| crystal | space group | system | method | remark | result |
|---|---|---|---|---|---|
| In₃CuAg₃(0001) | P6₃/mmc | 11.2 Å film | HSEsol | - | calculated E_gap 0.00 eV |
| ZrNi2Cu | I4/mmm | (100) surface, 7.6 Å film | HSE03+SOC | - | calculated E_gap 0.00 eV |
| Sc8BiSb5 | I-4 | Sn substituting for Sb (site 1 of 2), 1 in 10 | AM05 | - | N(E) within ~0.4 eV of E_F 0.960 states/eV per atom |
| ordered Cd₀.₂Hg₀.₈S₀.₄Se₀.₆(010) | Imm2 | 8.5 Å film | DFT-r2SCAN | - | IP 5.70 eV |
| SnPd₂Ni₂Ag | Imm2 | - | DFT-r2SCAN | doubtful: the cell and its end members may not have kept one structure | ΔE_mix vs. F4̄3m AgNi₄Sn and F4̄3m AgPd₄Sn -8.066 meV/atom |
| ordered AlP₀.₈Sb₀.₂ | I4̄ | - | DFT-PBEsol | doubtful | m_e* 0.32 m_e |
| Ni₃Al (trinickel aluminide) | Pmmn | - | MACE-MPA-0 (machine-learned potential) | - | cell volume per atom 11.4 A^3/atom |
| Nb₂ScMgN₄ | P2/m | - | DFT-r2SCAN | - | lattice parameter a 5.328 Å; cell length b 3.084 Å; lattice constant c 5.484 Å |
| vacancy-ordered double perovskite rubidium hexabromopalladate(IV) | - | (110) surface, 10.9 Å film | DFT-PBEsol | - | conduction band minimum below the vacuum level 5.72 eV |
| ordered LiHf₁.₅Zr₀.₅N₃ | Cm | - | DFT-r2SCAN | - | cell volume per atom 11.5 A^3/atom |
| LiCl | F-43m | Pb substituting for Li, 1 in 27 | AM05 | doubtful: it includes the strain energy of another functional's geometry | substitution energy 4.48 eV |
| PtHf₂S₂Se₄ | Cm | - | HSE06+D3(BJ) | - | calculated E_gap 1.48 eV |
| Mg₆Si₂N(111) | Fm3̄m | 4.9 Å film | DFT-r2SCAN | - | work function 3.52 eV |
| Bi₂Sr₂O₂Te₃ | C2/m | point defect Bi_Sr×, 27-atom cell, from the pure elements | r2SCAN+SOC | doubtful: it includes the strain energy of another functional's geometry | E_form 5.07 eV |
| InRhLa₄ | C2/c | - | r2SCAN+SOC | - | N(E) within ~0.4 eV of E_F 0.950 states/eV per atom |
| ZnAg₂Sr(112̄0) | R3̄m | 6.8 Å film | DFT-PBEsol | - | work function 3.58 eV |
| NiIr₂Sc₃ | P4/mmm | - | DFT-PBEsol | - | lowest q = 0 optical phonon frequency ν_opt (minus sign if imaginary) 79.83 cm-1 |
| GaPdRhBa₂ | P4/nmm | point defect Rb_Ba (10-fold site), 12.5% Rb | DFT-r2SCAN | - | N(E) within ~0.4 eV of E_F 0.446 states/eV per atom |
| FeZr₂Sc | Pnma | point defect W_Sc, 12.5% W | DFT-r2SCAN | - | N(E) within ~0.4 eV of E_F 1.040 states/eV per atom |
| Ti7TaC4 | R3m | neutral C vacancy (next to 6 Ti), 24-atom cell | HSEsol | - | N(E) within ~0.4 eV of E_F 0.484 states/eV per atom |
| Fe₅Ga₃N | I4mm | - | SevenNet-0 (machine-learned potential) | - | heat of formation -0.17 eV atom⁻¹ |
| AlCo₂Si₂ | P3̄m1 | point defect Re_Co, 1 in 12 | DFT-PBEsol | - | N(E) within ~0.4 eV of E_F 0.406 states/eV per atom |
| ordered CsAl₀.₅Ga₀.₅C₂O₆ | P1̄ | - | DFT-PBEsol | doubtful: it relaxed to a cell whose proportions differ from the given one's by over 8% | cell volume per atom 13.3 A^3/atom |
| AlMn₃Nb₂ | P6₃/mmc | - | PET-OMat-S (machine-learned potential) | - | K_0 176 GPa |